DFT results

With PET-OMAD-S (machine-learned potential), we obtain for neutral Si on the Ge site (next to 4 Ge) in ordered Ge0.75Si0.25 [Cmcm] (32-atom supercell, Ge-rich conditions) an energy of formation of -0.04 eV. Calculations on a neutral S vacancy in Pu2O2S [P-3m1] (30-atom cell, from the pure elements) with DFT (r2SCAN) (remark: doubtful: it includes the strain energy of another functional's geometry) yield an energy of formation of 4.24 eV. With DFT-LDA, we obtain for neutral Ca on the Bi site in CaRuBi2O8 [P2/m] (24-atom simulation cell, with respect to the elemental phases) (remark: doubtful: it includes the strain energy of another functional's geometry) an energy of formation of -2.93 eV. With DFT-LDA, we obtain for a neutral F interstitial in TlCuSe [P4/nmm] (24-atom cell, from the pure elements) (remark: doubtful: it includes the strain energy of another functional's geometry) an energy of formation of -3.34 eV. Calculations on a neutral Ge-on-Si antisite (3-fold site) in Si8C7Ge [F-43m] (64-atom cell, from the pure elements) with DFT (r2SCAN) yield an energy of formation of 1.23 eV. With DFT (r2SCAN), we obtain for a neutral Cd vacancy (site 2 of 3) in Cd3Hg3S5Te [P3m1] (36-atom simulation cell, with respect to the elemental phases) an energy of formation of 3.98 eV. With DFT (r2SCAN), we obtain for a neutral Si vacancy (site 2 of 2) in LuSi2NbO8 [I-4] (48-atom simulation cell, with respect to the elemental phases) an energy of formation of 13.94 eV. With PET-MAD-S 1.6 (machine-learned potential), we obtain for a neutral Zn vacancy (site 1 of 2) in BaZn2Al [R3m] (32-atom cell, from the pure elements) an energy of formation of 1.09 eV. With r2SCAN+D4, we obtain for a neutral As vacancy in ordered In0.5Al0.5As0.5Sb0.5 [P-4m2] (32-atom simulation cell, with respect to the elemental phases) (remark: doubtful: it includes the strain energy of another functional's geometry) an energy of formation of 3.30 eV. With DFT (PBEsol), we obtain for a neutral Hf vacancy in HfPTe [C2/m] (30-atom simulation cell, with respect to the elemental phases) an energy of formation of 4.72 eV. Calculations on a neutral Pt vacancy in TiTcPtAl [F-43m] (32-atom cell, from the pure elements) with DFT (r2SCAN) yield an energy of formation of 4.66 eV. Calculations on a neutral O vacancy (next to 1 Al and 1 Mo) in Sr3Al2MoO9 [P-3m1] (45-atom simulation cell, with respect to the elemental phases) with DFT (PBEsol) yield an energy of formation of 5.04 eV. Calculations on a neutral N vacancy (site 4 of 7) in Ga4Al4N7P [Cm] (32-atom simulation cell, with respect to the elemental phases) with TM (remark: doubtful: it includes the strain energy of another functional's geometry) yield an energy of formation of 3.56 eV. Calculations on a neutral Si vacancy in Sc4Ga3Si [Pmm2] (32-atom simulation cell, with respect to the elemental phases) with PET-OMat-S (machine-learned potential) yield an energy of formation of 2.55 eV. Calculations on neutral Mg on the Ca site in Ca4Mg [I4/m] (25-atom supercell, Ca-rich conditions) with PET-OMat-S (machine-learned potential) yield an energy of formation of 0.08 eV. Calculations on a neutral Cl-on-Ni antisite in Fr2NiCl6 [Fm-3m] (36-atom cell, from the pure elements) with rMS-RPBEl (remark: doubtful: it includes the strain energy of another functional's geometry) yield an energy of formation of 5.96 eV.